Computed values

- methylated amorphous SiO2 (a model of SiOCH), with 2.8 Si-CH3 and 1.4 OH per nm², reaction CF3COOH → C2HO2F3(CH3)* (in which the surface's Si-C bond parts, with what it took from the surface in brackets), 1.45 nm² cell, gas at 10 Pa: transition-state theory on rev-vdW-DF2//r²SCAN+rVV10 (remark: this method missed its lab check on sticking probabilities; one patch of a glass that a learned potential made; the slab may have a lower form; with estimated vibrations) log10 of the net rate per site in s⁻¹, ignoring competing reactions (150 °C) -25.3, log10 of the net rate per site in s⁻¹, ignoring competing reactions (250 °C) -20.7, log10 of the net rate per site in s⁻¹, ignoring competing reactions (350 °C) -17.6, log10 of the net rate per site in s⁻¹, ignoring competing reactions (450 °C) -15.3